Calculated properties

formula; functional; interfacial binding energy (Eb) [meV/Å²]; d_interlayer [Å]; interfacial dipole [eV]
vertical HfSSe/MoTe2 heterostructure of monolayers; r2SCAN+rVV10; 15.7; 3.66; 0.134